Computed values

With r2SCAN, we obtain for CaPtSn [No. 62] a u_rms(Sn) along a at 298 K of 0.094 Å, a b-axis RMS displacement of Sn at 298 K of 0.083 Å and an rms thermal displacement of Sn atoms parallel to c at 298 K of 0.085 Å.

With r2SCAN, we obtain for BaSbAsO6 [P312] an rms thermal displacement of O atoms parallel to c at 298 K of 0.094 Å and a 298 K rms displacement ⟨u_⊥c²⟩^(1/2) of oxygen atoms of 0.086 Å.